Simulation summary

crystal	symmetry	system	theory	lattice constant a [Å]	c-axis lattice parameter [Å]	density ρ [g/cm3]	⟨dNN⟩ [Å]	shortest Pb–neighbor distance in the first coordination shell [Å]	distance from lead to the furthest atom in its first coordination sphere [Å]
Pb2CdSnTe4	P4mm	-0.8% biaxial strain in the (110) plane	r2SCAN	4.519	12.60	7.457	3.067	3.169	3.342